Simulation summary

DFT (r2SCAN) gives Ca1 P1 Rh1 (space group No. 198) a minimum rhodium–phosphorus bond distance d_min of 2.25 angstrom and a minimum calcium–phosphorus bond distance d_min of 3.03 angstrom.